NiAs-type AlP [P63/mmc], at 2 GPa / GFN1-xTB (tight binding) / V/N 17.2 Å^3/atom
KB$_3$S$_5$ [P1, No. 1], +2.4% strain along [010], no Poisson relaxation / r2SCAN meta-GGA (remark: without LO-TO splitting) / highest-frequency Γ mode without LO–TO splitting 960 cm^-1
Au$_2$Sn [I4/mmm, No. 139] / DFT (PBEsol) / ρλ along the c-axis 16.75 10⁻¹⁶ Ω m²
ordered In$_{0.625}$Al$_{0.375}$As$_{0.5}$Sb$_{0.5}$ [R3m, No. 160] / PET-OMat-S (machine-learned potential) / E$_{form}$ -0.18 eV/atom
ceria (cerium dioxide), uniaxial strain ∥ [001]: +0.75% / DFT (PBEsol) / computed bandgap energy 1.94 eV [experiment: unstrained CeO2 (Fm-3m): band gap = 3.2 eV (bulk)]
ScCuOS [P4/nmm, No. 129] / PET-OMat-S (machine-learned potential) (remark: without LO-TO splitting) / highest-frequency Γ mode without LO–TO splitting 560 cm^-1
K2RbOCl [P4/mbm, #127] / LDA (VWN) / average electron effective mass 0.36 m_e
Ag$_2$Bi$_2$O$_2$SSe [P4mm, No. 99] / RPA@r²SCAN / E$_{form}$ -0.74 eV/atom